First-principles data

Calculations on an O atom (bonded to 2 In and 1 Ga; 2.93 Å from the defect) at an O vacancy holding one H (charge -1; as H on metal; the missing O was bonded to 2 In and 1 Zn; nearest metals Zn at 1.7 Å, In at 1.7 Å, In at 2.3 Å, Zn at 3.2 Å and In at 3.3 Å) in low-density a-InGaZnO₄ model with ρ = 5.53 g·cm⁻³ with LAK on r²SCAN geometries (remark: such values missed their lab check; a learned potential made the glass; metals trap two of the electrons, and in HSE06 such forms are almost never as stable as charge +1) yield a ¹⁷O quadrupole coupling C_Q (eQV_zz/h) of 3.93 MHz.